Computed values

compound	symmetry	system	functional	remark	result
hydroxylated anatase TiO2(001) [4.7 terminal OH nm⁻², 0.8 OH nm⁻² → F]	-	simulation cell with a 1.28 nm² cross-section parallel to the surface	r2SCAN+rVV10	-	number of broken back bonds per cell 0.0
bixbyite In2O3	Ia-3	K on In's site, S6-symmetric In site, charge -2, no free-carrier scattering	PBEsol (partly with r2SCAN force constants) + T-matrix and Boltzmann transport	the same calculation in r2SCAN missed its lab check on dopants that give free carriers; the defect's scattering is probably a little low; rough, as an atom is too loosely held to be harmonic	lattice thermal conductivity κL (300 K, 1e17 defects/cm³) 12.8 W/(m·K); κL at 300 K with 1 × 10¹⁸ defects/cm³ 12.8 W/(m·K); phononic thermal conductivity at 300 K with 1 × 10¹⁹ defects per cubic centimetre 12.6 W/(m·K); κL at 300 K with 1 × 10²⁰ defects/cm³ 11.3 W/(m·K); phonon thermal conductivity at 300 K and a defect density of 1 × 10²¹ cm⁻³ 7.29 W/(m·K)
H-free a-SiO_xC_y with 9 at.% C (cell composition Si42C10O64)	-	reaction Si-O + HF → Si-F + H-O of one molecule with one Si-O bond, representative scissile bond of 1.63 Å, attacked Si center 4-fold coordinated by O, departing O 2-fold by Si with a bond angle of 134°	r2SCAN+rVV10	the glass is a bond-switching model	zero-point shift in the energy of the molecular precursor state at the bond (free gas and empty glass as reference) 0.08 eV
oxygen interstitial defect in a-Ga-Zn-O, Ga/Zn = 1/5	-	site geometry at q = 0: peroxide, O(1)–Zn 2.03, 2.04 Å, O(2)–Zn 1.90, 2.16 Å, EF = EC, ½O2 reference	r2SCAN	a learned potential made the glass; not checked against measurements, and a related check on crystals missed; one site in one model	energy required to form the defect in charge state 0 0.73 eV; energy required to form the defect in charge state -2 -1.58 eV